Simulation summary

With unimolecular rate theory on PBE0-D3(BJ), we obtain for gaseous Ni(PF3)4 (at 10 Pa with 100 Pa N2 as the bath gas) (remark: the same calculation in ωB97M-V missed its lab check on main-group rates) a log10 of an upper bound on the total one-step unimolecular decomposition rate in s⁻¹ (100 °C) of -1.0, a log10 of an upper bound on the total one-step unimolecular decomposition rate in s⁻¹ (200 °C) of 3.4 and a temperature at which an upper bound on the total one-step unimolecular decomposition rate reaches 0.01 s⁻¹ of 85 °C. With unimolecular rate theory on PBE0-D3(BJ), we obtain for gaseous CHCCHCCO (at 10 Pa with 100 Pa N2 as the bath gas) (remark: the same calculation in ωB97M-V missed its lab check on main-group rates; faster routes may be missing) a log10 of an upper bound on the total one-step unimolecular decomposition rate in s⁻¹ (100 °C) of -28.3, a log10 of an upper bound on the total one-step unimolecular decomposition rate in s⁻¹ (200 °C) of -18.8, a log10 of an upper bound on the total one-step unimolecular decomposition rate in s⁻¹ (300 °C) of -12.6, a log10 of an upper bound on the total one-step unimolecular decomposition rate in s⁻¹ (400 °C) of -8.2 and a temperature at which an upper bound on the total one-step unimolecular decomposition rate reaches 0.01 s⁻¹ of 625 °C.